Relaxed structures from a DFT study of these cases:
- a Ga dangling bond (backed by three N) with Ge in place of the Ga near the interface of SiO2 on the polar faces of Al0.25Ga0.75N
- a Ga dangling bond (backed by three N) near the interface of SiO2 on the polar faces of Al0.25Ga0.75N

They can include metastable forms and reference structures, such as a clean host or a free molecule. Learned potentials proposed many of the starting structures, and made any amorphous part.

A periodic cell (Al20Ga58GeH5N75O73Si33, charge -1, net moment 1 μB), relaxed in HSE06:
265
Lattice="11.4786 0 0 -0.4415 11.4701 0 0.8757 -0.6175 24.9292" pbc="T T T"
N 2.272 8.839 0.431
N 8.465 7.184 0.487
N 4.589 11.057 0.578
N 9.368 4.158 0.666
N 6.21 4.891 0.729
N 3.266 5.714 0.699
N 0.129 6.444 0.682
N 5.396 7.927 0.672
N 1.001 3.391 0.833
N 10.723 9.561 0.825
N 7.746 10.317 0.828
N 1.842 0.409 0.857
N 10.337 1.138 0.917
N 7.187 1.902 0.856
N 4.098 2.694 0.945
Ga 7.996 5.407 1.239
Ga 1.889 7.029 1.246
Ga 10.264 7.711 1.22
Ga 4.063 9.293 1.204
Ga 6.758 0.083 1.339
Ga 3.708 0.845 1.3
Ga 11.12 4.697 1.32
Ga 7.185 8.51 1.299
Al 1.018 10.061 1.268
Al 0.557 1.655 1.447
Ga 8.973 2.395 1.391
Ga 2.752 3.974 1.413
Al 4.987 6.169 1.362
Al 9.452 10.854 1.411
Ga 5.873 3.169 1.489
N 7.99 5.445 3.219
N 1.933 7.008 3.226
N 10.232 7.715 3.188
N 7.115 8.482 3.237
N 4.066 9.222 3.196
N 1.061 9.979 3.177
N 6.728 0.088 3.282
N 3.684 0.853 3.267
N 0.585 1.645 3.304
N 8.927 2.407 3.327
N 2.766 3.997 3.341
N 11.127 4.689 3.26
N 4.965 6.215 3.257
N 9.399 10.793 3.279
N 5.864 3.205 3.396
Ga 10.736 9.498 3.833
Ga 1.907 0.325 3.859
Ga 10.278 1.123 3.9
Ga 4.077 2.653 3.935
Ga 0.988 3.439 3.93
Ga 9.349 4.21 3.907
Al 6.276 4.973 3.909
Al 3.219 5.747 3.894
Ga 0.125 6.478 3.854
Ga 8.469 7.217 3.871
Al 5.379 7.984 3.85
Al 2.341 8.753 3.858
Ga 7.614 10.273 3.891
Ga 4.527 11.017 3.902
Ga 7.164 1.873 3.952
N 1.885 0.335 5.796
N 10.261 1.113 5.824
N 9.392 4.214 5.845
N 6.273 4.967 5.798
N 3.184 5.751 5.79
N 0.141 6.447 5.815
N 8.467 7.237 5.811
N 5.362 8.018 5.753
N 2.353 8.731 5.771
N 10.715 9.506 5.768
N 7.564 10.305 5.835
N 7.136 1.838 5.88
N 4.061 2.644 5.869
N 0.948 3.446 5.854
N 4.54 11.002 5.859
Ga 0.557 1.622 6.436
Ga 8.928 2.397 6.434
Ga 2.733 3.958 6.449
Al 11.133 4.697 6.434
Al 1.88 6.981 6.406
Ga 10.249 7.732 6.419
Al 4.084 9.243 6.429
Ga 0.998 10.015 6.417
Ga 9.372 10.78 6.409
Al 6.708 0.083 6.455
Ga 3.642 0.835 6.467
Ga 5.841 3.184 6.482
Ga 8.027 5.459 6.5
Ga 4.958 6.24 6.492
Ga 7.124 8.501 6.468
N 6.692 0.104 8.34
N 8.914 2.387 8.345
N 11.127 4.666 8.311
N 1.879 6.962 8.297
N 10.212 7.743 8.342
N 4.116 9.213 8.33
N 9.361 10.77 8.328
N 3.601 0.871 8.423
N 0.573 1.581 8.364
N 5.803 3.221 8.431
N 2.763 3.917 8.382
N 7.976 5.433 8.444
N 7.083 8.472 8.419
N 0.983 10.066 8.355
N 5.003 6.23 8.475
Ga 10.239 1.095 8.934
Al 4.059 2.67 8.944
Ga 0.068 6.47 8.92
Ga 2.309 8.769 8.933
Al 1.848 0.333 8.981
Ga 7.149 1.898 9.003
Ga 0.976 3.389 9.005
Ga 9.361 4.164 9.002
Ga 3.212 5.693 9.038
Ga 10.684 9.509 9.017
Ga 7.588 10.278 8.963
Ga 4.506 11.008 8.993
Al 6.267 4.946 9.136
Ga 8.467 7.23 9.082
Al 5.373 7.993 9.119
N 10.224 1.114 10.834
N 4.036 2.678 10.799
N 11.574 6.506 10.829
N 2.288 8.716 10.845
N 1.839 0.359 10.88
N 7.203 1.901 10.935
N 0.94 3.32 10.94
N 9.382 4.104 10.913
N 10.633 9.513 10.949
N 7.587 10.3 10.871
N 3.143 5.725 11.026
N 8.487 7.228 11.012
N 4.454 10.986 10.982
N 6.267 4.924 11.097
N 5.322 8.047 11.073
Al 1.814 6.987 11.199
Ga 3.622 0.897 11.258
Ga 6.697 0.116 11.505
Al 0.482 1.547 11.479
Al 8.96 2.364 11.525
Ga 11.154 4.693 11.482
Ga 9.336 10.822 11.466
Ga 5.786 3.072 11.594
Ga 7.169 8.537 11.63
Ga 2.691 3.876 11.651
Ga 8.125 5.408 11.673
Al 3.915 9.25 11.662
Ga 0.955 10.011 11.702
Ga 4.93 6.226 11.793
Ge 10.267 7.761 11.934
O 11.683 1.069 13.12
O 5.292 2.163 13.129
O 9.246 2.162 13.225
H 2.755 3.749 13.175
O 11.402 5.171 13.214
O 6.885 -0.123 13.265
O 3.168 9.215 13.252
O 8.721 5.278 13.386
O 7.564 8.918 13.388
O 4.973 6.217 13.632
O 9.071 11.078 13.647
Si 10.275 1.128 13.897
Si 7.51 10.406 13.98
Si 10.124 5.266 14.176
Si 5.376 2.36 14.719
O 6.473 3.554 14.948
Si 3.221 9.198 14.867
Si 4.323 6.315 15.101
O 3.867 2.681 15.226
O 10.284 4.037 15.218
O 3.141 5.196 15.238
O 10.157 6.581 15.166
O 4.35 10.292 15.157
O 3.597 7.724 15.341
O 10.658 1.482 15.431
O 7.016 10.47 15.526
O 5.881 1.134 15.64
O 1.278 3.205 15.654
Si 2.806 3.728 15.828
O 1.885 9.517 15.771
Si 5.531 11.027 15.938
Si 11.184 2.943 15.96
O 7.94 5.519 16.056
Si 7.302 4.018 16.244
O 5.352 6.272 16.386
Si 9.087 6.659 16.357
O 8.707 8.239 16.593
O 10.946 9.686 16.716
O 8.351 2.916 16.788
Si 1.021 9.405 17.139
O 3.068 3.816 17.404
Si 9.51 9.386 17.422
O 6.223 4.111 17.46
O 5.226 10.679 17.477
O 10.825 3.016 17.553
O 8.606 10.703 17.743
Si 5.802 5.63 17.813
O 9.663 6.214 17.809
O 1.119 7.97 17.946
Si 9.296 2.916 18.111
O 1.528 10.557 18.194
O 7.104 6.229 18.625
Si 3.232 4.632 18.761
O 4.533 5.602 18.802
O 9.928 8.889 18.912
Si 5.545 -0.376 19.019
O 9.13 1.561 18.957
O 1.951 5.593 18.965
Si 8.638 5.75 18.977
Si 8.59 0.055 19.088
O 8.838 4.141 19.084
O 4.582 0.926 19.167
Si 1.492 7.105 19.284
O 7.029 0.087 19.414
Si 1.776 -0.358 19.71
O 3.435 3.453 19.832
O 4.592 9.775 19.843
O 2.156 1.199 19.913
O 2.733 7.863 19.986
Si 3.629 1.878 20.083
Si 10.069 9.823 20.23
O 11.295 10.856 20.155
O 11.735 6.889 20.341
O 9.086 6.455 20.353
O 8.781 10.766 20.375
Si 3.373 9.152 20.717
O 2.252 10.312 20.771
Si 10.341 7.122 21.117
O 10.214 8.714 21.375
O 4.321 1.912 21.537
O 5.764 -0.243 22.112
O 3.662 8.693 22.257
Si 5.225 1.168 22.617
O 10.184 6.481 22.638
O 5.346 4.206 23.209
O 1.572 7.308 23.221
O 6.159 8.634 23.155
O 11.48 4.253 23.278
O 2.747 4.713 23.322
O 6.417 1.947 23.392
O 10.176 1.919 23.365
O 8.767 4.106 23.36
O 7.411 6.265 23.385
O 1.525 0.877 23.495
O 4.679 6.613 23.526
O 8.734 8.339 23.535
Si 2.693 8.389 23.54
Ga 5.997 10.366 23.532
O 8.179 -0.56 23.568
O 10.311 10.36 23.633
O 4.102 0.654 23.748
Ga 7.006 3.726 23.716
Ga 1.177 5.571 23.661
Si 8.965 6.759 23.677
O 1.982 9.865 23.657
Si 10.19 3.462 23.781
Si 4.195 5.082 23.828
Si 6.151 7.232 23.827
Ga 11.257 0.602 23.87
Si 2.69 -0.057 24.031
Si 8.839 9.859 23.993
H 1.905 2.753 24.74
H 11.547 9.041 24.735
H 8.019 1.255 24.762
H 5.071 2.118 24.864

A periodic cell (Al20Ga58GeH5N75O73Si33, charge -2), relaxed in HSE06:
265
Lattice="11.4786 0 0 -0.4415 11.4701 0 0.8757 -0.6175 24.9292" pbc="T T T"
N 2.268 8.842 0.42
N 8.461 7.188 0.482
N 4.586 11.058 0.569
N 9.363 4.16 0.653
N 6.207 4.892 0.717
N 3.263 5.715 0.687
N 0.125 6.445 0.671
N 5.393 7.928 0.663
N 1.836 0.409 0.846
N 7.183 1.904 0.845
N 0.997 3.392 0.822
N 10.719 9.563 0.813
N 7.743 10.32 0.816
N 10.333 1.14 0.905
N 4.093 2.695 0.934
Ga 7.992 5.409 1.236
Ga 1.886 7.03 1.242
Ga 10.261 7.713 1.218
Ga 4.059 9.293 1.201
Ga 6.754 0.085 1.337
Ga 3.703 0.847 1.297
Ga 11.116 4.698 1.314
Ga 7.181 8.513 1.298
Al 1.013 10.062 1.265
Al 0.553 1.656 1.442
Ga 8.968 2.397 1.385
Ga 2.748 3.974 1.407
Al 4.983 6.17 1.356
Al 9.448 10.856 1.407
Ga 5.868 3.17 1.484
N 11.122 4.689 3.248
N 7.985 5.446 3.209
N 4.961 6.215 3.246
N 1.929 7.009 3.213
N 10.228 7.717 3.178
N 7.11 8.484 3.229
N 4.061 9.223 3.185
N 1.056 9.98 3.167
N 6.723 0.09 3.272
N 3.678 0.854 3.256
N 0.581 1.646 3.294
N 8.922 2.408 3.316
N 2.761 3.998 3.33
N 9.394 10.795 3.269
N 5.859 3.207 3.385
Al 5.373 7.984 3.849
Ga 10.732 9.5 3.835
Ga 1.902 0.325 3.86
Ga 10.273 1.124 3.899
Ga 4.072 2.654 3.934
Ga 0.983 3.44 3.928
Ga 9.345 4.21 3.905
Al 6.27 4.974 3.908
Al 3.215 5.748 3.891
Ga 0.12 6.479 3.852
Ga 8.465 7.219 3.87
Al 2.335 8.755 3.857
Ga 7.61 10.275 3.893
Ga 4.521 11.018 3.901
Ga 7.159 1.875 3.951
N 5.355 8.018 5.744
N 1.878 0.334 5.787
N 10.253 1.114 5.815
N 0.943 3.448 5.845
N 9.387 4.215 5.836
N 6.267 4.967 5.79
N 3.179 5.75 5.779
N 0.137 6.447 5.802
N 8.462 7.238 5.801
N 2.348 8.732 5.758
N 10.71 9.507 5.761
N 7.558 10.307 5.827
N 4.533 11.003 5.847
N 7.13 1.839 5.872
N 4.054 2.644 5.86
Ga 0.551 1.621 6.438
Ga 8.923 2.398 6.437
Al 11.128 4.699 6.435
Al 1.876 6.983 6.406
Ga 10.246 7.733 6.423
Al 4.077 9.244 6.431
Ga 0.993 10.014 6.433
Ga 9.369 10.78 6.416
Al 6.7 0.083 6.456
Ga 3.633 0.834 6.474
Ga 5.833 3.185 6.485
Ga 2.727 3.959 6.454
Ga 8.021 5.461 6.502
Ga 4.951 6.24 6.495
Ga 7.118 8.502 6.469
N 6.682 0.107 8.332
N 8.905 2.391 8.341
N 11.118 4.667 8.304
N 1.875 6.959 8.281
N 10.209 7.738 8.333
N 4.115 9.216 8.318
N 9.355 10.772 8.325
N 3.593 0.87 8.414
N 0.56 1.581 8.353
N 5.794 3.223 8.427
N 2.758 3.916 8.379
N 7.969 5.433 8.438
N 7.08 8.472 8.409
N 0.977 10.064 8.355
N 4.995 6.228 8.468
Ga 10.232 1.096 8.937
Ga 0.072 6.473 8.922
Al 1.83 0.329 9.014
Ga 7.14 1.898 9.004
Al 4.05 2.665 8.952
Ga 0.968 3.386 9.007
Ga 9.355 4.167 9.005
Ga 3.2 5.698 9.048
Ga 2.303 8.77 8.971
Ga 7.58 10.281 8.962
Ga 4.494 11.007 8.998
Al 6.26 4.949 9.139
Ga 8.467 7.233 9.085
Al 5.366 7.994 9.117
Ga 10.686 9.504 9.05
N 10.207 1.121 10.837
N 4.041 2.672 10.803
N 11.581 6.509 10.823
N 2.347 8.668 10.839
N 1.819 0.427 10.868
N 7.192 1.903 10.93
N 0.924 3.343 10.931
N 9.374 4.109 10.915
N 10.549 9.476 10.939
N 7.554 10.313 10.866
N 3.141 5.703 11.034
N 8.468 7.217 11.007
N 4.442 10.987 10.981
N 6.263 4.924 11.096
N 5.345 8.036 11.059
Ga 3.581 0.885 11.245
Al 1.823 6.995 11.212
Ga 9.323 10.813 11.429
Ga 6.672 0.12 11.506
Al 0.479 1.563 11.472
Al 8.946 2.368 11.528
Ga 11.15 4.713 11.474
Ga 5.779 3.075 11.587
Ga 2.684 3.864 11.646
Ga 7.17 8.54 11.622
Al 3.917 9.223 11.64
Ga 8.118 5.414 11.676
Ga 4.923 6.231 11.79
Ge 10.259 7.79 11.919
Ga 0.893 10.006 12.176
O 11.653 1.165 13.13
O 5.319 2.192 13.144
O 9.193 2.177 13.237
H 2.732 3.718 13.172
O 11.399 5.16 13.217
O 6.871 -0.11 13.27
O 3.322 9.073 13.277
O 8.71 5.28 13.397
O 7.566 8.934 13.38
O 4.977 6.216 13.641
O 9.058 11.102 13.673
Si 10.245 1.158 13.897
Si 7.507 10.421 13.974
Si 10.121 5.274 14.17
Si 5.39 2.379 14.728
Si 3.267 9.168 14.877
O 6.48 3.572 14.98
Si 4.355 6.315 15.117
O 3.879 2.702 15.232
O 10.284 4.056 15.233
O 10.161 6.587 15.169
O 4.292 10.364 15.176
O 3.14 5.224 15.25
O 10.639 1.5 15.438
O 3.708 7.744 15.453
O 6.994 10.463 15.52
O 5.895 1.157 15.66
O 1.284 3.219 15.653
Si 2.809 3.747 15.819
O 1.896 9.451 15.756
Si 5.522 11.044 15.93
Si 11.187 2.954 15.953
O 7.962 5.507 16.093
Si 7.322 4.007 16.271
O 5.395 6.205 16.393
Si 9.103 6.655 16.366
O 8.709 8.233 16.604
O 10.959 9.669 16.719
O 8.374 2.9 16.8
Si 1.038 9.377 17.12
O 3.073 3.824 17.4
Si 9.52 9.378 17.419
O 6.265 4.082 17.513
O 5.243 10.676 17.475
O 10.85 3.02 17.557
O 8.624 10.702 17.742
Si 5.829 5.602 17.835
O 9.686 6.222 17.823
O 1.122 7.953 17.954
Si 9.325 2.911 18.116
O 1.551 10.535 18.172
O 7.122 6.219 18.651
Si 3.246 4.627 18.759
O 4.551 5.592 18.815
O 9.93 8.879 18.913
Si 5.565 -0.382 19.013
O 9.157 1.558 18.968
O 1.966 5.585 18.98
Si 8.661 5.746 18.985
Si 8.609 0.053 19.087
O 8.87 4.138 19.092
O 4.602 0.919 19.167
Si 1.506 7.097 19.289
O 7.048 0.083 19.415
Si 1.793 -0.37 19.682
O 3.447 3.443 19.825
O 4.612 9.77 19.843
O 2.167 1.189 19.882
O 2.749 7.86 19.985
Si 3.637 1.868 20.07
O 11.311 10.847 20.13
Si 10.084 9.817 20.223
O 9.106 6.449 20.365
O 11.754 6.881 20.354
O 8.799 10.762 20.376
Si 3.387 9.151 20.711
O 2.266 10.311 20.754
Si 10.359 7.121 21.124
O 10.238 8.714 21.373
O 4.313 1.902 21.532
O 5.762 -0.248 22.108
O 3.666 8.697 22.256
Si 5.222 1.163 22.611
O 10.196 6.487 22.647
O 6.163 8.634 23.145
O 5.343 4.205 23.198
O 1.573 7.309 23.209
O 8.763 4.101 23.343
O 11.478 4.253 23.266
O 2.745 4.718 23.309
O 6.414 1.947 23.38
O 10.177 1.921 23.351
O 7.415 6.269 23.378
O 1.523 0.878 23.48
O 4.683 6.612 23.514
O 8.736 8.345 23.521
Si 2.69 8.393 23.534
Ga 5.994 10.364 23.531
O 8.176 -0.558 23.555
O 1.976 9.868 23.64
O 10.308 10.365 23.618
O 4.1 0.652 23.74
Ga 7.003 3.725 23.71
Ga 1.174 5.573 23.654
Si 8.967 6.767 23.676
Si 10.187 3.463 23.77
Si 4.194 5.084 23.819
Si 6.152 7.233 23.821
Ga 11.256 0.605 23.864
Si 2.685 -0.057 24.023
Si 8.837 9.864 23.984
H 1.9 2.752 24.729
H 11.543 9.043 24.724
H 8.015 1.255 24.752
H 5.066 2.119 24.853
